First-principles data

With r2SCAN+rVV10, we obtain for AgCl$_3$Sn (space group R$\bar{3}$) a m$_e$* of 0.67 m_0. With rVV10, we obtain for O$_3$PbTi (space group P2$_1$/m) (remark: doubtful) a m$_e$* of 1.10 m_0. With GGA-PBEsol, we obtain for Mg$_2$Pb$_4$SSn$_2$Te$_7$ (space group P1) (remark: doubtful) a m$_e$* of 0.22 m_0. Calculations on Br$_5$CsRb$_4$ (space group Immm) with r2SCAN meta-GGA yield a m$_e$* of 0.39 m_0. With rVV10, we obtain for a sheet of InPbClI2 (space group Cmcm) (1 layer) a m$_e$* of 0.49 m_0. With r2SCAN meta-GGA, we obtain for Fr2Na3I5 (space group C2/m) a m$_e$* of 0.31 m_0. With r2SCAN meta-GGA, we obtain for HNa$_2$PZn (space group P2$_1$/m) a m$_e$* of 0.55 m_0. With r2SCAN+rVV10, we obtain for MgLu2TiO6 (space group R-3) (remark: doubtful) a m$_e$* of 2.84 m_0. With GGA-PBEsol, we obtain for Ba$_5$S$_2$Se$_2$Te (space group Immm) (remark: doubtful) a m$_e$* of 0.43 m_0. With GGA-PBEsol, we obtain for Ba$_2$Bi$_2$Ca$_2$S (space group Fmmm) a m$_e$* of 0.14 m_0. With rVV10, we obtain for LaScH2I4 (space group C2/m) (remark: doubtful) a m$_e$* of 1.93 m_0. Calculations on Al$_3$GaIn$_3$N$_7$ (space group Cm) with optPBE-vdW yield a m$_e$* of 0.16 m_0.